First-principles data

TiRh3 [Pm-3m], (111) surface, ending in TiRh3 over TiRh3 by DFT-r2SCAN => tensile surface stress averaged over directions 1.4 N/m
ε-NiIn [P6/mmm], (10-10) surface, ending in half a plane of NiIn over In by DFT-r2SCAN => tensile surface stress averaged over directions 0.8 N/m
orthorhombic Mn2B [Fddd, #70], (010) slab, top layer Mn, then Mn2B2 by DFT-r2SCAN => tensile surface stress averaged over directions -0.3 N/m
Ba3O [Cmme], (021) surface, ending in Ba over Ba and Ba by r2SCAN+rVV10 => tensile surface stress averaged over directions 0.3 N/m
fergusonite LaNbO4 [C2/c], (11-1) surface, ending in O over La by DFT-r2SCAN => tensile surface stress averaged over directions 0.7 N/m
Ca2ScHfBi4 [P2/m, #10], (001) slab, top layer a half-occupied layer of Ca, then 2 Bi by r2SCAN+rVV10 => tensile surface stress averaged over directions 0.2 N/m
Nb5Te4 [I4/m, #87], (310) slab, top layer Te, then Nb, Te and Nb by DFT-r2SCAN => tensile surface stress averaged over directions 0.4 N/m
Os2Al3 [I4/mmm], (001) surface, ending in Al over Os by DFT-r2SCAN => tensile surface stress averaged over directions 2.5 N/m
Sc6Sn2O [Fm-3m, #225], (110) slab, top layer a half-occupied layer of Sc, then Sc2Sn2O by DFT-r2SCAN => tensile surface stress averaged over directions 0.7 N/m
TaNb2Ir [P4_2/mmc, #131], (101) slab, top layer a half-occupied layer of Nb, then TaNb by DFT-r2SCAN => tensile surface stress averaged over directions 2.7 N/m
ScC [Pnma, #62], (210) slab, top layer C, then Sc by DFT-r2SCAN => tensile surface stress averaged over directions 0.6 N/m
Y4GeN3 [P6_3/mmc, #194], (10-10) slab, top layer Y2GeN2, then Y4N2 by DFT-r2SCAN => tensile surface stress averaged over directions -1.5 N/m
YBO2Te [Cmc2_1, #36], (110) slab, top layer Te, then Y by DFT-r2SCAN => tensile surface stress averaged over directions 0.4 N/m
La2GeS [I4_1/amd, #141], (100) slab, top layer La2GeS, then La2GeS by r2SCAN+rVV10 => tensile surface stress averaged over directions 1.0 N/m
LaYO3 [Imma, #74], (010) slab, top layer a half-occupied layer of LaO, then O by DFT-r2SCAN => tensile surface stress averaged over directions 0.3 N/m
Ti2InN MAX phase, (10-10) slab, top layer a half-occupied layer of N, then Ti2In by DFT-r2SCAN => tensile surface stress averaged over directions 0.6 N/m
RbScO2 [R-3m], (0001) surface, ending in half a plane of Rb over O by DFT-r2SCAN (remark: The ionisation energy lies outside the usual range, so it may be wrong) => tensile surface stress averaged over directions 1.0 N/m
Ti2V2Ru [I4/mmm, #139], (103) slab, top layer V, then Ti by DFT-r2SCAN => tensile surface stress averaged over directions 1.9 N/m
AgMoF6 [P-1, #2], (1-11) slab, top layer F, then 2 F by r2SCAN+U => tensile surface stress averaged over directions 0.2 N/m
La3Y2ScTe6 [C2/m, #12], (001) slab, top layer a half-occupied layer of Sc, then Te by r2SCAN+rVV10 => tensile surface stress averaged over directions 0.4 N/m
Ba2IrO6 [P6_3mc, #186], (10-10) slab, top layer a half-occupied layer of Ba, then O by DFT-r2SCAN => tensile surface stress averaged over directions -0.2 N/m
SrYScTe4 [P2/m, #10], (100) slab, top layer a half-occupied layer of Sc, then Te by r2SCAN+rVV10 => tensile surface stress averaged over directions -0.5 N/m
DyCu4Au [F-43m, #216], (110) slab, top layer a half-occupied layer of Cu, then DyCu2Au by DFT-r2SCAN => tensile surface stress averaged over directions 1.3 N/m
CaGa2As2 [R-3m, #166], (01-12) slab, top layer a half-occupied layer of Ca, then Ga by DFT-r2SCAN => tensile surface stress averaged over directions 1.1 N/m
In5S7 [C2/m, #12], (010) slab, top layer In5S7, then In5S7 by DFT-r2SCAN => tensile surface stress averaged over directions 0.7 N/m
Ba2Mn3As2O2 [I4/mmm], (112) surface, ending in half a plane of Mn over Ba by DFT-r2SCAN => tensile surface stress averaged over directions 0.2 N/m
gamma-LiIO3, (110) slab, top layer LiO, then Li by DFT-r2SCAN => tensile surface stress averaged over directions -0.3 N/m
Ca2NiPtO6 [C2/m, #12], (20-1) slab, top layer a half-occupied layer of Ni, then 2 O by DFT-r2SCAN => tensile surface stress averaged over directions -1.1 N/m
TaPd2 [Immm, #71], (110) slab, top layer TaPd2, then TaPd2 by DFT-r2SCAN => tensile surface stress averaged over directions 2.7 N/m
In2Sn2S3 [C2/c, #15], (221) slab, top layer S, then S and In4Sn4S2 by r2SCAN+rVV10 => tensile surface stress averaged over directions -0.1 N/m
Na2TiGeO5 [P4/nmm, #129], (101) slab, top layer a half-occupied layer of Na, then 2 O by DFT-r2SCAN => tensile surface stress averaged over directions 1.1 N/m
BaTi2As2O [P4/mmm, #123], (001) slab, top layer a half-occupied layer of Ba, then As by DFT-r2SCAN => tensile surface stress averaged over directions -0.3 N/m